PET-MAD-S 1.6 (machine-learned potential) run on hexagonal zirconium(III) nitride (space group P6_3/mmc), biaxially strained by -1.5% in the (11-20) plane, cell otherwise fixed (remark: without LO-TO splitting) finished: top zone-centre optical mode = 665 cm^-1
PBEsol run on InGaPAs (space group P3m1), at 3 GPa (remark: without LO-TO splitting) finished: top zone-centre optical mode = 332 cm^-1
MACE-MPA-0 (machine-learned potential) run on monoclinic CoPtGeSi (space group Pm) (remark: without LO-TO splitting) finished: top zone-centre optical mode = 360 cm^-1
PBE run on PbFCl-type lanthanum oxide chloride, biaxially strained by +4.5% in the (100) plane, cell otherwise fixed (remark: without LO-TO splitting) finished: top zone-centre optical mode = 432 cm^-1